Calculated properties

gaseous GaCl2(OH2), name: aquadichlorogallium by binary-encounter-Bethe (BEB) theory on Hartree-Fock orbitals with an ωB97M-V threshold (remark: this method missed its lab check) => peak total electron-impact ionization cross section 11.3 Å²
gaseous POBr2, name: dibromooxophosphorus by binary-encounter-Bethe (BEB) theory on Hartree-Fock orbitals with an ωB97M-V threshold (remark: this method missed its lab check) => peak total electron-impact ionization cross section 11.1 Å²
gaseous (SiMe2O)3, name: hexamethylcyclotrisiloxane by binary-encounter-Bethe (BEB) theory on G0W0 levels//ωB97X-D3(BJ) (remark: this method missed its lab check) => peak total electron-impact ionization cross section 32.4 Å²
gaseous MgEt(OH), name: ethyl(hydroxo)magnesium by binary-encounter-Bethe (BEB) theory on G0W0 levels//ωB97X-D3(BJ) (remark: this method missed its lab check) => peak total electron-impact ionization cross section 11.4 Å²
gaseous AlH(OH)2, name: hydridodihydroxoaluminium by binary-encounter-Bethe (BEB) theory on G0W0 levels//ωB97X-D3(BJ) (remark: this method missed its lab check) => peak total electron-impact ionization cross section 7.04 Å²
gaseous TeCl(OMe), name: chloro(methoxo)tellurium by binary-encounter-Bethe (BEB) theory on Hartree-Fock orbitals with an ωB97M-V threshold (remark: this method missed its lab check) => peak total electron-impact ionization cross section 11.9 Å²
gaseous SiHFBrI, name: bromofluoroiodosilane by binary-encounter-Bethe (BEB) theory on Hartree-Fock orbitals with an ωB97M-V threshold (remark: this method missed its lab check) => peak total electron-impact ionization cross section 12.3 Å²
gaseous RhH(PF3)3, name: hydridotris(trifluorophosphine)rhodium by binary-encounter-Bethe (BEB) theory on G0W0 levels//ωB97X-D3(BJ) (remark: not checked against measurements) => peak total electron-impact ionization cross section 24.1 Å², electron energy at the peak of the ionization cross section 102 eV